Computed values

DFT (PBE) gives Zr2InS3 in P-3m1 a lattice constant a of 3.673 Å, a lattice constant c of 11.33 Å, a density of 4.936 g/cm³ and a mean distance to the nearest neighbour of 2.725 Å.